Simulation summary

According to DFT-PBE, a two-dimensional crystal of Mo1 Te2 (+2.4% biaxial strain in its plane) has an ionization energy of 5.00 eV.

According to SevenNet-l3i5 (machine-learned potential), BiAlPAs [Pmm2] (at 2 GPa) has a volume per atom of 27.2 Å^3/atom.

According to PET-MAD-S 1.6 (machine-learned potential), Ag1 F2 [Fm-3m] (remark: doubtful: it includes the strain energy of another functional's geometry) has a formation energy of -1.18 eV atom⁻¹. In the lab, Ag1 F2 (α, Pbca) shows a formation enthalpy of -365 kJ/mol.

According to DFT (r2SCAN), SiGe3O8 [C2] (+1% uniaxial strain along [010]) has an average electron effective mass of 0.49 m0.

At the DFT-PBEsol level, Br6 Li1 Rb2 Rh1 [P-3m1] shows a volume per atom of 29.4 Å^3/atom.

At the PBE+U level, a two-dimensional crystal of Mo2 O8 Zr1 (+1.6% uniaxial strain in its plane, at right angles to a shortest lattice vector) shows a CBM depth below vacuum of 5.33 eV.

At the DFT-PBE level, Nb1 P1 [F-43m] shows a N(E) within ~0.2 eV of EF of 1.115 states/eV per atom, an average band velocity magnitude at EF of 2.853 10⁵ m/s and an energy relative to the I41md phase of 957.8 meV atom⁻¹.

At the DFT-PBE level, Na2PtO3 [Fddd] (-3% biaxial strain in the (001) plane, other dimensions held) shows a calculated energy band gap of 1.60 eV.